First-principles data

At the r²SCAN-L level, Re4Fe2PtNi3 (space group P4mm, #99) (remark: doubtful: it includes the strain energy of another functional's geometry) shows a formation enthalpy of 0.13 eV per atom.
According to RPA@PBEsol, VRuCrPt (space group Pmmm, #47) (remark: doubtful: it includes the strain energy of another functional's geometry) has a formation enthalpy of -0.28 eV per atom.
At the PET-OMAD-S (machine-learned potential) level, In3Ga2BAs6 (space group P3m1) shows a formation enthalpy of -0.03 eV per atom.
According to r²SCAN+D3(BJ), Bi3InS6 (space group R3m, #160) has a formation enthalpy of -0.55 eV per atom.
At the DFT-PBEsol level, BaPt2P (space group I41/amd, #141) shows a formation enthalpy of -0.88 eV per atom.
At the PET-MAD-S 1.6 (machine-learned potential) level, Pt3AuAs8 (space group R-3) shows a formation enthalpy of -0.45 eV per atom.
At the DFT-PBEsol level, UIrGa5 (space group P4/mmm) shows a formation enthalpy of -0.42 eV per atom.
At the DFT-PBEsol level, MgPb3Sn2S6 (space group P3m1) shows a formation enthalpy of -0.64 eV per atom.
According to DFT-r2SCAN, Ta4SnC2Se (space group P-6m2, #187) has a formation enthalpy of -0.52 eV per atom.
According to DFT-HSE06, NbVZr2Ti4As4 (space group Amm2) (remark: doubtful: it includes the strain energy of another functional's geometry) has a formation enthalpy of -0.94 eV per atom.
At the OFR2 level, PdAu2Zn5 (space group I4/mmm, #139) (remark: doubtful: it includes the strain energy of another functional's geometry) shows a formation enthalpy of -0.24 eV per atom.
According to DFT-PBEsol, LaYBiO2 (space group P4/mmm, #123) has a formation enthalpy of -2.76 eV per atom.